Compound	Space group	Method	Result
Hf6TaIn5	Cmmm	r2SCAN	worst-axis ρ0λ 26.8 ×10⁻¹⁶ Ω m²
C12H12N4O7	P21	r2SCAN+rVV10	electron DOS mass mde 16 mₑ; effective density of states in the conduction band at 300 K 1.6e+21 cm^-3; spacing of the two lowest CBs 0.00 eV; hole effective mass 2.2 mₑ; valence-band density-of-states effective mass 4.2 mₑ; 300 K effective density of valence-band states NV 2.2e+20 cm^-3
C9H8AgN5O3S2	P2_1, monoclinic	r2SCAN+rVV10	electron effective mass m* along a direction tilted 2° from the reciprocal axis a* 8.7 mₑ; electron effective mass at 2° from the c axis 27 mₑ; electron effective mass along [010] 37 mₑ
AlZn3V12	Pmmm, orthorhombic	r2SCAN	occupation n_3d per V atom 4.0; centroid of the occupied V 3d PDOS (EF = 0) -1.48 eV; occupation n_3d per Zn atom 9.9; centroid of the occupied Zn 3d PDOS (EF = 0) -7.29 eV; occupation n_3p per Al atom 2.7; centroid of the occupied Al 3p PDOS (EF = 0) -2.75 eV
Y3Rh4Sn	R-3m	r2SCAN	V/N 19.0 Å³/atom
TaCa2Li3O6	C2/m, monoclinic	r2SCAN	average Bader volume per Li atom 3.4 Å^3; average Bader volume per Ca atom 11.3 Å^3; average Bader volume per Ta atom 8.9 Å^3; average Bader volume per O atom 15.9 Å^3
Al2AuRhTi2	P-6m2, hexagonal	r2SCAN	occupation n_3d per Ti atom 2.9; centroid of the occupied Ti 3d PDOS (EF = 0) -1.83 eV; occupation n_4d per Rh atom 8.4; centroid of the occupied Rh 4d PDOS (EF = 0) -2.97 eV; occupation n_5d per Au atom 9.5; centroid of the occupied Au 5d PDOS (EF = 0) -5.99 eV
PbMnRh2	Fm-3m, cubic	r2SCAN+SOC	m_orb(Rh) for M ∥ a 0.024 Bohr magnetons; m_orb(Mn) for M ∥ a 0.020 Bohr magnetons
Au5Cu4Pd	P4/mmm, tetragonal	r2SCAN	bare plasma frequency ωpl 6.87 eV; root mean square (RMS) electron velocity on the Fermi surface 9.82 ×10⁵ m/s; resistivity–mean free path product (ρλ) 10.8 ×10⁻¹⁶ Ω m²; ωp,min 6.79 eV; highest plasma frequency ωp in any direction 7.03 eV; resistivity × MFP along the best axis 10.2 ×10⁻¹⁶ Ω m²
IrNaAsO6	P-31c, trigonal	r2SCAN shifted to the HSE06 gap	refractive index perpendicular to the c axis at 589 nm 3.43; refractive index along the c axis at 589 nm 2.34
AgMgAsO4	I-4	r2SCAN	occupation n_2p per O atom 5.1; O 2p-band center vs. VBM (occupied states) -3.24 eV
InRh3Y4	P4/mmm, tetragonal	r2SCAN	distance between the nearest yttrium and rhodium atoms 2.97 angstrom; distance between the nearest yttrium and indium atoms 3.11 angstrom
ZrZnBa2Te5	Cmc2_1, orthorhombic	r2SCAN+rVV10	distance between the nearest zinc and tellurium atoms 2.57 angstrom; distance between the nearest zirconium and tellurium atoms 2.86 angstrom; distance between the nearest barium and tellurium atoms 3.39 angstrom
Ta3YSe6	P6_322, hexagonal	r2SCAN	Y-site Vzz -8.51 ×10²¹ V/m²; EFG asymmetry parameter η at the Y site 0.00; Se-site Vzz 3.01 ×10²¹ V/m²; EFG asymmetry parameter η at the Se site 0.37
C10H13IO5S	P-1, triclinic	r2SCAN+rVV10	S-site Vzz -19.8 ×10²¹ V/m²; EFG asymmetry parameter η at the S site 0.35; S quadrupolar coupling constant CQ (absolute value) 33.2 MHz; highest S NQR frequency 17.0 MHz; I-site Vzz -54.9 ×10²¹ V/m²; EFG asymmetry parameter η at the I site 0.11
FeCeSiN	P4/nmm, tetragonal	r2SCAN	distance between the nearest silicon and nitrogen atoms 1.78 angstrom; distance between the nearest iron and silicon atoms 2.33 angstrom; distance between the nearest cerium and nitrogen atoms 2.41 angstrom